First-principles data

formula	case	theory	remark	result
a-InGaO (In:Ga = 3:1)	In atom (bonded to 5 O; 3.45 Å from the defect) (the lower in coupling of 2 such) at an O vacancy with one H 3.7 Å away (charge -1; as H on metal; the missing O was bonded to 2 In and 1 Ga; the metals nearest to the vacant site are In at 2.0 Å, In at 2.0 Å, In at 3.4 Å, In at 3.4 Å and In at 3.5 Å)	HSE06 on r2SCAN geometries	such values missed their lab check, which had only other elements; a learned potential made the glass; metals trap two of the electrons, and in HSE06 such forms are almost never as stable as charge +1; the sign means little, as η is near 1	quadrupole coupling constant C_Q of ¹¹⁵In -199 MHz
amorphous InGaZnO4 (cooled at 270 K/ps)	In atom (bonded to 5 O; 3.63 Å from the defect) at an O vacancy with one H 2.3 Å away (charge -1; as H on metal; the missing O was bonded to 2 In and 2 Zn; the metals nearest to the vacant site are Zn at 1.6 Å, In at 1.8 Å, Zn at 1.9 Å, In at 2.3 Å and Ga at 3.4 Å)	HSE06 on r2SCAN geometries	such values missed their lab check, which had only other elements; a learned potential made the glass; it may ionize in a larger cell; metals trap two of the electrons, and in HSE06 such forms are almost never as stable as charge +1	quadrupole coupling constant C_Q of ¹¹⁵In -248 MHz
amorphous In-Ga-Zn oxide (In:Ga:Zn = 3:1:1)	In atom (bonded to 5 O; 3.67 Å from the defect) at an O vacancy with one H 2.2 Å away (charge -1; as H on metal; the missing O was bonded to 2 In and 1 Zn; the metals nearest to the vacant site are In at 1.6 Å, Zn at 1.7 Å, In at 2.4 Å, Ga at 3.3 Å and In at 3.5 Å)	HSE06 on r2SCAN geometries	such values missed their lab check, which had only other elements; a learned potential made the glass; it may ionize in a larger cell; metals trap two of the electrons, and in HSE06 such forms are almost never as stable as charge +1	quadrupole coupling constant C_Q of ¹¹⁵In 325 MHz
In2O3 with an amorphous structure	In atom (bonded to 5 O; 2.33 Å from the defect) at an O vacancy with one H 3.3 Å away (charge -1; as H on metal; the missing O was bonded to 3 In; the metals nearest to the vacant site are In at 1.4 Å, In at 1.9 Å, In at 2.3 Å, In at 3.1 Å and In at 3.8 Å)	r2SCAN meta-GGA	such values missed their lab check, which had only other elements; a learned potential made the glass; metals trap two of the electrons, and in HSE06 such forms are almost never as stable as charge +1	quadrupole coupling constant C_Q of ¹¹⁵In -229 MHz; η (EFG) 0.80
amorphous In-Zn oxide (In:Zn = 2:1)	In atom (bonded to 5 O; 3.40 Å from the defect) at an O vacancy (charge +2; the missing O was bonded to 3 In; nearest metals In at 2.0 Å, In at 2.0 Å, In at 2.2 Å, In at 3.4 Å and In at 3.4 Å)	LAK on r2SCAN geometries	such values missed their lab check, which had only other elements; a learned potential made the glass	quadrupole coupling constant C_Q of ¹¹⁵In 148 MHz
amorphous InGaZnO_x (In/Ga/Zn molar ratio 2/1/3)	In atom (bonded to 5 O; 3.74 Å from the defect) at interstitial H (charge +1; as a hydroxyl; nearest metals Zn at 2.2 Å, Zn at 2.4 Å, Zn at 2.4 Å, Zn at 2.5 Å and Zn at 3.2 Å)	HSE06 on r2SCAN geometries	such values missed their lab check, which had only other elements; a learned potential made the glass; includes a lasting rearrangement of the glass	quadrupole coupling constant C_Q of ¹¹⁵In 225 MHz
amorphous In-Zn oxide (In:Zn = 5:1)	In atom (with a share of the trapped electrons; neighbours O at 2.09, 2.22, 2.25, 2.37 and 2.40 Å; nearest metal In at 2.89 Å; 3.95 Å from the defect) at interstitial H (charge -1; as a hydroxyl; nearest metals In at 2.5 Å, In at 2.5 Å, In at 2.6 Å, In at 2.9 Å and In at 2.9 Å)	HSE06 on r2SCAN geometries	such values missed their lab check, which had only other elements; a learned potential made the glass; the structure isn't a minimum in HSE06; it may ionize in a larger cell; metals trap two of the electrons, and in HSE06 such forms are almost never as stable as charge +1; includes a lasting rearrangement of the glass	quadrupole coupling constant C_Q of ¹¹⁵In -279 MHz; η (EFG) 0.70
a-InGaO (In:Ga = 2:1)	In atom (bonded to 5 O; 3.66 Å from the defect) at an O vacancy holding one H (charge -1; as H on metal; the missing O was bonded to 2 In and 1 Ga; nearest metals Ga at 1.9 Å, In at 2.2 Å, In at 2.3 Å, In at 3.0 Å and In at 3.6 Å)	r2SCAN meta-GGA	such values missed their lab check, which had only other elements; a learned potential made the glass; it may ionize in a larger cell; metals trap two of the electrons, and in HSE06 such forms are almost never as stable as charge +1; includes a lasting rearrangement of the glass	quadrupole coupling constant C_Q of ¹¹⁵In -273 MHz; η (EFG) 0.79
amorphous In-Ga-Zn oxide (In:Ga:Zn = 3:2:1)	In atom (bonded to 5 O; 3.04 Å from the defect) at interstitial H (charge +1; as a hydroxyl; nearest metals Zn at 2.3 Å, Ga at 2.4 Å, In at 2.6 Å, Ga at 3.0 Å and In at 3.0 Å)	HSE06 on r2SCAN geometries	such values missed their lab check, which had only other elements; a learned potential made the glass	quadrupole coupling constant C_Q of ¹¹⁵In -277 MHz
amorphous In-Ga-Zn oxide (In:Ga:Zn = 5:1:6)	In atom (bonded to 5 O; 3.17 Å from the defect) at an O vacancy holding two H (charge +2; as one H on metal and a hydroxyl; the missing O was bonded to 1 In and 2 Zn; nearest metals Zn at 1.9 Å, Zn at 2.0 Å, In at 2.2 Å, Zn at 2.7 Å and Zn at 3.1 Å)	HSE06 on r2SCAN geometries	such values missed their lab check, which had only other elements; a learned potential made the glass; the sign means little, as η is near 1	quadrupole coupling constant C_Q of ¹¹⁵In 263 MHz
amorphous In-Zn oxide (In:Zn = 1:1)	In atom (bonded to 5 O; 3.28 Å from the defect) at an O vacancy (charge +2; the missing O was bonded to 2 In and 2 Zn; nearest metals Zn at 2.1 Å, Zn at 2.2 Å, In at 2.3 Å, In at 2.8 Å and In at 3.3 Å)	HSE06 on r2SCAN geometries	such values missed their lab check, which had only other elements; a learned potential made the glass	quadrupole coupling constant C_Q of ¹¹⁵In 328 MHz
a-InGaO (In:Ga = 1:1)	In atom (bonded to 5 O at 2.07 to 2.17 Å), quenched sample no. 6, free of defects	r2SCAN with semicore states	such values missed their lab check, which had only other elements; a learned potential made the glass	quadrupole coupling constant C_Q of ¹¹⁵In 258 MHz
amorphous In-Ga-Zn oxide (In:Ga:Zn = 1:2:1)	In atom (bonded to 6 O at 2.06 to 2.34 Å), defect-free, quenched sample 7	LAK on r2SCAN geometries	such values missed their lab check, which had only other elements; a learned potential made the glass	quadrupole coupling constant C_Q of ¹¹⁵In 215 MHz
amorphous InGaZnO_x (In/Ga/Zn molar ratio 10/1/1)	In atom (bonded to 6 O; 3.86 Å from the defect) at interstitial H (charge -1; as H on metal; nearest metals In at 1.8 Å, In at 2.8 Å, Zn at 2.9 Å, Ga at 3.2 Å and In at 3.2 Å)	HSE06 on r2SCAN geometries	such values missed their lab check, which had only other elements; a learned potential made the glass; usually not the lowest form at this charge; includes a lasting rearrangement of the glass; the sign means little, as η is near 1	quadrupole coupling constant C_Q of ¹¹⁵In -224 MHz
amorphous InGaZnO_x (In/Ga/Zn molar ratio 4/1/1)	In atom (with a share of the trapped electrons; neighbours O at 2.10, 2.19, 2.21, 2.34 and 2.50 Å; nearest metal In at 2.74 Å; 2.72 Å from the defect) at interstitial H (charge -1; as a hydroxyl; nearest metals In at 2.6 Å, In at 2.7 Å, In at 2.7 Å, In at 3.0 Å and In at 3.1 Å)	LAK on r2SCAN geometries	such values missed their lab check, which had only other elements; a learned potential made the glass; it may ionize in a larger cell; metals trap two of the electrons, and in HSE06 such forms are almost never as stable as charge +1; the sign means little, as η is near 1	quadrupole coupling constant C_Q of ¹¹⁵In 318 MHz; η (EFG) 0.98
a-InZnO (In:Zn = 1:3)	In atom (bonded to 5 O; 2.98 Å from the defect) at interstitial H (charge -1; as H on metal; nearest metals Zn at 1.6 Å, Zn at 1.7 Å, In at 3.0 Å, Zn at 3.0 Å and In at 3.1 Å)	LAK on r2SCAN geometries	such values missed their lab check, which had only other elements; a learned potential made the glass; the structure isn't a minimum in HSE06; usually not the lowest form at this charge	quadrupole coupling constant C_Q of ¹¹⁵In 215 MHz